crystal & space group & method & volume [Å3/atom] \\
\hline
Al$_{5}$P$_{2}$As$_{2}$Sb & Imm2 & GFN1-xTB (tight binding) & 22 \\